| crystal | space group | case | method | remark | ionization potential [eV] | measured |
|---|---|---|---|---|---|---|
| NaSbS2 | - | (001) film, about 11 Å thick, with Li for the outermost Na | BEEF-vdW | - | 5.23 | - |
| Sn₂InSbTe₅ | P2₁, no. 4 | 2D form, 2-layer | HSE06 | - | 4.70 | - |
| Cs₃VO₂S₂ | Imm2, no. 44 | (100) surface, t_film = 16.3 Å | r2SCAN | - | 4.10 | - |
| LaBiO3 | R-3 | (0001) surface, 9.9 Å film | SCAN | - | 2.31 | - |
| SbSeCl | - | substitutional S impurity at the Se site in a sheet, on 1 of 10 sublattice sites | mBEEF | - | 6.39 | - |
| KBiTe₂ | R-3m, no. 166 | (11-20) surface, t_film = 6.8 Å | PBEsol | - | 4.28 | - |
| Cs₂MnBr₆ | Fm-3m, no. 225 | (111) surface, t_film = 12.2 Å | TASK | - | 6.37 | - |
| ordered MoS₀.₆Se₁.₄ | Cm, no. 8 | 2D form, 1-layer | HSE06+D3(BJ) | doubtful | 5.95 | - |
| nickel phosphorus triselenide | R-3, no. 148 | 2D form, 1-layer | TM | not the ground state | 4.99 | - |
| RbLi2AcBi2 | P-3m1 | (11-20) surface, 4.9 Å film | HSE06 | - | 3.48 | - |
| aluminum thiophosphate | C2/m, no. 12 | 2D form, 1-layer | rVV10 | - | 6.33 | - |
| SrH4N2 | I41/amd | (110) surface, 9.6 Å film | r2SCAN | - | 4.37 | - |
| K₂MgH₄ | I4/mmm, no. 139 | (001) surface, t_film = 6.7 Å | r2SCAN | - | 3.74 | - |
| NaCdAs | Pnma, no. 62 | (001) surface, t_film = 12.0 Å | r2SCAN | - | 3.31 | - |
| BaCdAsF | P4/nmm | (100) surface, 6.6 Å film | HSE06 | - | 3.92 | - |
| AlTe | C2/m | sheet, 2 layers | r2SCAN+D3(BJ) | - | 5.18 | - |
| ScTaN2 | P63/mmc | (11-20) surface, 6.1 Å film | r2SCAN | - | 3.51 | - |
| In4GaPAs4 | Cm | (010) surface, 8.4 Å film | HLE16 | - | 6.28 | - |
| FrTlCl3 | - | (110) film, about 8 Å thick, with Br for the outermost Cl | HSE06 | - | 6.96 | - |
| MgCdSTe | R3m, no. 160 | (11-20) surface, t_film = 8.6 Å | r2SCAN+D3(BJ)-ATM | - | 5.77 | - |
| Sn₂Ge₃Se₂Te₃ | R3m, no. 160 | (11-20) surface, t_film = 8.3 Å | SCAN | - | 4.86 | - |
| wolframite-type GaTaO4 | P2/c | (001) surface, 5.0 Å film | r2SCAN | - | 7.31 | - |
| InGeTe₃ | P-31m, no. 162 | 2D form, 1-layer | HSE06+D3(BJ) | - | 5.70 | - |
| YTaN2O | Pnma | (100) surface, 8.5 Å film | PBEsol | - | 5.25 | - |
| Cr₂Se₂ClI | Pmm2, no. 25 | 2D form, 1-layer | rVV10 | doubtful | 6.28 | - |
| KLi2Sb | Pmmn | (100) surface, 14.2 Å film | r2SCAN | - | 3.89 | - |
| GaAl₄PSb₄ | Imm2, no. 44 | (100) surface, t_film = 8.5 Å | LDA | - | 5.18 | - |
| BaTiO3 | P21/m | (001) surface, 18.9 Å film | PBEsol | - | 5.29 | - |
| InAlAsSb | R3m, no. 160 | (11-20) surface, t_film = 4.3 Å | PBEsol | - | 5.17 | - |
| beta-magnesium silicide | - | (111) surface, t_film = 7.3 Å | LDA | - | 3.61 | - |
| HfPt₂S₃Se₃ | - | 2D form | LDA | doubtful | 5.72 | - |
| cuprite cuprous oxide | - | (311) surface, t_film = 3.8 Å | vdW-DF | - | 4.98 | Cu2O (Pn-3m): ionisation energy = 5.15 eV (photoemission threshold) |